Calculated properties

HfZrCu2 [No. 123] by r2SCAN -> interband ε2 (0.5 eV) 51, interband ε2 (0.75 eV) 51, interband ε2 (1 eV) 42, interband ε2 (1.25 eV) 29, interband ε2 (1.5 eV) 19, interband ε2 (2 eV) 14
La2CuAgSi2 [No. 187] by r2SCAN -> interband ε2 (3 eV) 11, interband ε2 (5 eV) 9.0
Rh3Pd2 [No. 166] by r2SCAN -> interband ε2 (0.5 eV) 255, interband ε2 (0.75 eV) 127, interband ε2 (1 eV) 62, interband ε2 (1.25 eV) 46, interband ε2 (1.5 eV) 39, interband ε2 (2 eV) 24
Mg2BiSe [No. 166] by r2SCAN -> interband ε2 (3 eV) 3.3, interband ε2 (5 eV) 10
Ni2Si3 [No. 194] by r2SCAN -> interband ε2 (0.5 eV) 48, interband ε2 (0.75 eV) 25, interband ε2 (1 eV) 13, interband ε2 (1.25 eV) 12, interband ε2 (1.5 eV) 10, interband ε2 (2 eV) 11
La2Ir2Ga3 [No. 12] by r2SCAN -> interband ε2 (3 eV) 15, interband ε2 (5 eV) 8.6
Zr8Co2Pt [C2/m] by r2SCAN -> interband ε2 (0.5 eV) 64, interband ε2 (0.75 eV) 57, interband ε2 (1 eV) 46, interband ε2 (1.25 eV) 40, interband ε2 (1.5 eV) 34, interband ε2 (2 eV) 23
Gd3Rh2Ag [No. 123] by r2SCAN -> interband ε2 (0.5 eV) 51, interband ε2 (0.75 eV) 39, interband ε2 (1 eV) 29, interband ε2 (1.25 eV) 23, interband ε2 (1.5 eV) 16, interband ε2 (2 eV) 12
Sc2CuAu3 [No. 99] by r2SCAN -> interband ε2 (0.5 eV) 14, interband ε2 (0.75 eV) 8.8, interband ε2 (1 eV) 8.9, interband ε2 (1.25 eV) 12, interband ε2 (1.5 eV) 18, interband ε2 (2 eV) 18
CuTi8N4 [No. 12] by r2SCAN -> interband ε2 (0.5 eV) 58, interband ε2 (0.75 eV) 41, interband ε2 (1 eV) 36, interband ε2 (1.25 eV) 28, interband ε2 (1.5 eV) 25, interband ε2 (2 eV) 17
Ca2In3Ga [No. 25] by r2SCAN -> interband ε2 (3 eV) 12, interband ε2 (5 eV) 4.5
TiNi9Ge2 [No. 123] by r2SCAN -> interband ε2 (3 eV) 16, interband ε2 (5 eV) 8.7
Ba2InGa4Al3 [P-4m2] by r2SCAN -> interband ε2 (0.5 eV) 36, interband ε2 (0.75 eV) 28, interband ε2 (1 eV) 20, interband ε2 (1.25 eV) 21, interband ε2 (1.5 eV) 26, interband ε2 (2 eV) 30
Y2RuCu [No. 225] by r2SCAN -> interband ε2 (3 eV) 9.5, interband ε2 (5 eV) 9.7
La3Ir2Si2 [No. 63] by r2SCAN -> interband ε2 (3 eV) 15, interband ε2 (5 eV) 8.6
Y2Ru5Al9 [I4/mmm] by r2SCAN -> interband ε2 (0.5 eV) 6.3, interband ε2 (0.75 eV) 15, interband ε2 (1 eV) 20, interband ε2 (1.25 eV) 28, interband ε2 (1.5 eV) 24, interband ε2 (2 eV) 21
LaPdPt2Ga2 [P-3m1] by r2SCAN -> interband ε2 (3 eV) 8.8, interband ε2 (5 eV) 8.2
ZrNb2 [No. 194] by r2SCAN -> interband ε2 (3 eV) 19, interband ε2 (5 eV) 12
GdPd2Si2 [No. 139] by r2SCAN -> interband ε2 (3 eV) 7.6, interband ε2 (5 eV) 7.4
CuAg2Au8 [No. 12] by r2SCAN -> interband ε2 (3 eV) 6.6, interband ε2 (5 eV) 4.5
YIrAl [No. 62] by r2SCAN -> interband ε2 (3 eV) 17, interband ε2 (5 eV) 6.6
MgHfRuIr [F-43m] by r2SCAN -> interband ε2 (0.5 eV) 43, interband ε2 (0.75 eV) 33, interband ε2 (1 eV) 13, interband ε2 (1.25 eV) 15, interband ε2 (1.5 eV) 17, interband ε2 (2 eV) 16
YZrB4 [No. 191] by r2SCAN -> interband ε2 (0.5 eV) 18, interband ε2 (0.75 eV) 9.4, interband ε2 (1 eV) 2.9, interband ε2 (1.25 eV) 3.3, interband ε2 (1.5 eV) 4.9, interband ε2 (2 eV) 11
CaMg2Sn2 [No. 139] by r2SCAN -> interband ε2 (0.5 eV) 12, interband ε2 (0.75 eV) 9.4, interband ε2 (1 eV) 8.5, interband ε2 (1.25 eV) 9.0, interband ε2 (1.5 eV) 13, interband ε2 (2 eV) 25